Relaxed structures from a DFT study of the gas-phase protolysis Co(EtCp)2 + N2H4 → Co(NH2NH)(EtCp) + EtCpH; EtCpH: 1-ethylcyclopentadiene

They can include metastable forms and fragments. Learned potentials proposed many of the starting structures.

A free molecule (7 C, 1 Co, 12 H and 2 N atoms, doublet), relaxed in ωB97X-D3(BJ):
22
pbc="F F F"
Co -0.314 0.318 1.009
C 2.039 -0.818 -1.468
H 2.353 -0.303 -0.547
H 2.815 -0.674 -2.236
H 1.99 -1.896 -1.247
C 0.688 -0.286 -1.945
H 0.381 -0.818 -2.864
H 0.785 0.776 -2.227
C -0.412 -0.407 -0.922
C -0.622 -1.495 -0.015
H 0.022 -2.367 0.095
C -1.763 -1.199 0.777
H -2.169 -1.815 1.579
C -2.303 0.049 0.321
H -3.179 0.55 0.733
C -1.492 0.523 -0.738
H -1.63 1.45 -1.295
N 1.168 1.301 1.495
H 1.305 2.193 1.03
N 0.16 1.453 2.491
H 0.453 1.101 3.394
H -0.275 2.364 2.579

A free molecule (7 C, 1 Co, 12 H and 2 N atoms, quartet), relaxed in ωB97X-D3(BJ):
22
pbc="F F F"
Co 0.675 -0.499 0.84
C -1.177 2.048 -0.969
H -2.014 1.88 -0.273
H -1.415 2.939 -1.573
H -0.282 2.264 -0.364
C -0.942 0.824 -1.858
H -0.119 1.028 -2.562
H -1.836 0.64 -2.479
C -0.615 -0.43 -1.088
C 0.552 -1.233 -1.246
H 1.343 -1.057 -1.977
C 0.489 -2.32 -0.319
H 1.21 -3.132 -0.227
C -0.718 -2.175 0.426
H -1.074 -2.845 1.209
C -1.393 -1.014 -0.051
H -2.338 -0.627 0.332
N 1.088 0.9 1.923
H 0.933 1.809 2.335
N 2.266 0.232 2.383
H 3.119 0.734 2.157
H 2.247 0.035 3.379

The products' complex (14 C, 1 Co, 22 H and 2 N atoms, doublet), relaxed in ωB97X-D3(BJ):
39
pbc="F F F"
Co 0.915 -0.318 -1.15
C -1.155 2.474 -1.986
H -1.366 3.515 -2.278
H -0.477 2.482 -1.118
H -2.107 2.023 -1.663
C -0.533 1.692 -3.143
H 0.387 2.197 -3.479
H -1.219 1.699 -4.009
C -0.194 0.264 -2.797
C 0.951 -0.465 -3.265
H 1.738 -0.066 -3.906
C 0.902 -1.764 -2.702
H 1.649 -2.548 -2.828
C -0.294 -1.87 -1.919
H -0.621 -2.754 -1.371
C -0.984 -0.631 -2.009
H -1.926 -0.388 -1.52
C -2.533 -0.957 1.267
H -2.012 -1.686 0.628
H -3.409 -0.588 0.71
H -2.899 -1.489 2.159
C -1.606 0.192 1.651
H -2.156 0.937 2.253
H -1.273 0.729 0.745
C -0.382 -0.233 2.408
C 0.073 -1.485 2.654
H -0.405 -2.416 2.346
C 1.342 -1.405 3.401
H 1.92 -2.27 3.735
C 1.659 -0.108 3.606
H 2.532 0.274 4.14
C 0.591 0.759 2.995
H 0.105 1.408 3.746
N 2.283 -0.256 0.193
H 3.249 -0.416 -0.066
H 2.115 -0.511 1.161
N 1.724 1.01 -0.147
H 2.429 1.549 -0.644
H 0.985 1.422 2.202
